| crystal | symmetry | system | method | remark | stretching force constant between chlorine and each of its 2 nearest silicon atoms [eV/Å²] | spring constant for stretching between chlorine and the 3rd to 4th closest silicon atoms [eV/Å²] |
|---|---|---|---|---|---|---|
| diamond cubic Si | Fd-3m | interstitial Cl, charge +1 | PBEsol | from a small supercell, whose images affect the defect strongly; rough, as an atom is too loosely held to be harmonic | 7.8 | 2.2 |